Calculated properties

r2SCAN+SOC gives ZnAg3Zr4Bi4 [I4mm] a formation energy per atom of -0.2 eV atom⁻¹.